Computed values

formula, space group, case, functional, calculated min. direct gap [eV]
cubic HfNF, "F-43m, cubic", "(110) surface, slab thickness = 5.4 Å", HSE06@PBE, 4.112